First-principles data

the BaCu4S3 (010)/InSe (0001) (P-6m2) interface was studied in r2SCAN+rVV10, where its work per unit area to separate the interface into two free surfaces equals 0.35 J m⁻², its minimum interfacial distance equals 3.40 Å and its interfacial dipole energy equals -1.31 eV.